Calculated properties

At the vdW-DF3-opt1 level, the (100) surface of MgZn2Se3 (I-4m2) (6.1 Å film) shows an IP of 5.88 eV.

According to r2SCAN+SOC, CaCu3S3 (R-3) has an electronic density of states near the Fermi level (within about 0.4 eV) of 0.636 states/eV per atom.